Q: What does r2SCAN+rVV10 give for NdMg2(110) [Fd-3m] on boron phosphide (110) [F-43m] (remark: this method failed a lab check: work of separation)?
A: The work of separation is 2.49 J/m².

Q: What does r2SCAN+rVV10 give for gallium antimonide (110) [F-43m] on arsenic triselenide (010) [P2_1/c]?
A: The work of separation is 0.362 J/m², the shortest distance across is 2.66 Å and the interface dipole is 0.0478 eV.

Task: estimate the r2SCAN+rVV10 result for lithium(100) [Im-3m] on ScRh3(100) [Pm-3m].
Answer: work of separation 3.01 J/m², shortest distance across 2.53 Å and contact potential -1.84 eV

Task: estimate the r2SCAN+rVV10 result for barium carbonate (001) [Pnma] on AlGaN2(010) [Pmc2_1] [wurtzite (10-10)].
Answer: work of separation 0.918 J/m², shortest distance across 2.09 Å and interface dipole -2.54 eV

Q: What does r2SCAN+rVV10 give for cadmium sulfide (11-20) [P6_3mc] on calcium magnesium nitride (10-11) [P-3m1]?
A: The work of separation is 0.676 J/m², the shortest distance across is 2.30 Å and the interface dipole is 1.97 eV.

Task: estimate the r2SCAN+rVV10 result for tantalum phosphide (101) [I4_1md] on aluminum nitride (10-10) [P6_3mc] (remark: this method failed a lab check: work of separation).
Answer: work of separation 1.95 J/m²

Task: estimate the r2SCAN+rVV10 result for magnesium chloride (0001) [P-3m1] on boron subarsenide (10-11) [R-3m], lattice match 3.
Answer: work of separation 0.179 J/m², shortest distance across 3.57 Å and interface dipole -0.137 eV

Q: What does r2SCAN+rVV10 give for germanium dioxide (110) [P4_2/mnm] on titanium dioxide (110) [P4_2/mnm], lattice match 2?
A: The work of separation is 2.39 J/m², the shortest distance across is 1.90 Å and the interface dipole is 0.959 eV.

Task: estimate the r2SCAN+rVV10 result for Fm-3m KI(100) on Pnma BaI2(100).
Answer: work of separation 0.197 J/m², shortest distance across 3.39 Å and interface dipole -0.691 eV

Q: What does r2SCAN+rVV10 give for lithium sulfide (110) [Fm-3m] on AlGa3N4(010) [Cm] [wurtzite (11-20)]?
A: The work of separation is 1.06 J/m², the shortest distance across is 1.93 Å and the interface dipole is -0.994 eV.

Q: What does r2SCAN+rVV10 give for alumina(0001) [R-3c] on RbHoSe2(10-14) [R-3m]?
A: The work of separation is 1.20 J/m², the shortest distance across is 2.40 Å and the interface dipole is 0.192 eV.

Q: What does r2SCAN+rVV10 give for Zr2Ni(110) [I4/mcm] on ThRh3(111) [Pm-3m]?
A: The work of separation is 4.01 J/m², the shortest distance across is 2.57 Å and the contact potential is -0.486 eV.

Task: estimate the r2SCAN+rVV10 result for dizirconium silicide (101) [I4/mcm] on calcium fluoride (110) [Fm-3m] (remark: this method failed a lab check: work of separation).
Answer: work of separation 0.947 J/m²

Task: estimate the r2SCAN+rVV10 result for zinc selenide (110) [F-43m] on barium magnesium tungstate (110) [Fm-3m].
Answer: work of separation 0.652 J/m², shortest distance across 1.96 Å and interface dipole 1.14 eV

Task: estimate the r2SCAN+rVV10 result for Pm-3m KMgF3(100) on I4/mmm Ba2ZnN2(001).
Answer: work of separation 2.09 J/m², shortest distance across 2.09 Å and interface dipole 1.12 eV

Q: What does r2SCAN+rVV10 give for Pm-3m ScPt3(100) on R-3c Al2O3(0001), fit 2 (remark: this method failed a lab check: work of separation)?
A: The work of separation is 2.33 J/m².

Q: What does r2SCAN+rVV10 give for holmium monotelluride (100) [Fm-3m] on strontium sulfide (100) [Fm-3m] (remark: this method failed a lab check: work of separation)?
A: The work of separation is 0.805 J/m².

Q: What does r2SCAN+rVV10 give for gallium phosphide (110) [F-43m] on magnesium silicon nitride (010) [Pna2_1]?
A: The work of separation is 1.16 J/m², the shortest distance across is 1.80 Å and the interface dipole is 0.821 eV.

Task: estimate the r2SCAN+rVV10 result for lithium chloride (100) [Fm-3m] on yttrium nitride (100) [Fm-3m], lattice match 2.
Answer: work of separation 0.310 J/m², shortest distance across 3.20 Å and interface dipole -0.0931 eV

Task: estimate the r2SCAN+rVV10 result for lanthanum hafnate (110) [Fd-3m] on SiGe(110) [F-43m].
Answer: work of separation 1.21 J/m², shortest distance across 1.70 Å and interface dipole -2.20 eV

Task: estimate the r2SCAN+rVV10 result for W(110) on Nb2C(0001) (anti-CdI2 structure).
Answer: work of separation 5.67 J/m², work of adhesion (at most twice the metal's surface energy) 5.67 J/m², contact angle 63.3 degrees and spacing 2.41 Å

Task: estimate the r2SCAN+rVV10 result for platinum(111) [Fm-3m] on copper(110) [Fm-3m], lattice match 4.
Answer: work of separation 4.10 J/m², shortest distance across 2.46 Å and contact potential 1.19 eV

Q: What does r2SCAN+rVV10 give for Fm-3m NaCl(100) on R-3 ZnPdF6(11-20)?
A: The work of separation is 0.439 J/m², the shortest distance across is 2.22 Å and the interface dipole is -1.27 eV.

Q: What does r2SCAN+rVV10 give for zinc rhodium oxide (110) [Fd-3m] on hafnium oxide (110) [Fm-3m]?
A: The work of separation is 2.85 J/m², the shortest distance across is 1.94 Å and the interface dipole is 1.40 eV.

Q: What does r2SCAN+rVV10 give for lithium iodide (100) [Fm-3m] on cesium fluoride (100) [Fm-3m], lattice match 2?
A: The work of separation is 0.302 J/m², the shortest distance across is 1.73 Å and the interface dipole is 1.11 eV.

Q: What does r2SCAN+rVV10 give for Ti3O(0001) [P-31c] on aluminum antimonide (111)A [F-43m], lattice match 2 (remark: this method failed a lab check: work of separation)?
A: The work of separation is 2.69 J/m².

Q: What does r2SCAN+rVV10 give for indium phosphide (111)A [F-43m] on cadmium sulfide (0001)B [P6_3mc], lattice match 2?
A: The work of separation is 1.90 J/m², the shortest distance across is 2.46 Å and the interface dipole is -0.894 eV.

Task: estimate the r2SCAN+rVV10 result for Ta2GaC(0001) [P6_3/mmc] on cadmium fluoride (110) [Fm-3m] (remark: this method failed a lab check: work of separation).
Answer: work of separation 2.47 J/m²

Task: estimate the r2SCAN+rVV10 result for sodium chloride (100) [Fm-3m] on indium sulfide (001) [I4_1/amd].
Answer: work of separation 0.502 J/m², shortest distance across 2.78 Å and interface dipole -0.781 eV

Task: estimate the r2SCAN+rVV10 result for I41/amd Mo2N(001) on P42/mnm ZnF2(100) (remark: this method failed a lab check: work of separation).
Answer: work of separation 1.76 J/m²

Task: estimate the r2SCAN+rVV10 result for potassium(110) [Im-3m] on cadmium fluoride (111) [Fm-3m], lattice match 3 (remark: this method failed a lab check: work of separation).
Answer: work of separation 1.19 J/m²

Q: What does r2SCAN+rVV10 give for YZn(111) [Pm-3m] on scandium trialuminide (111) [Pm-3m]?
A: The work of separation is 2.37 J/m², the shortest distance across is 2.61 Å and the contact potential is -0.556 eV.